* monoclinic K2NaPuBr6 in P21/c, monoclinic: r²SCAN+rVV10 magnetic moment on the plutonium atom 4.79 μ_B